Simulation summary

Within DFT (PBE), AsFeMn in P-62m (under biaxial strain of -1.5% in the (10-10) plane) is found to have a net magnetization of 1.48 μB/atom. LaMnFe in Imma was studied in DFT (PBE), where its net magnetization equals 1.35 μB/atom. CoAg2Cu in P2/m (+1.6% biaxial strain in the (010) plane) was studied in DFT (PBEsol), where its net magnetization equals 0.40 μB/atom. IMn2P in P3m1 was studied in r2SCAN meta-GGA (remark: not the ground state), where its net magnetization equals 2.20 μB/atom.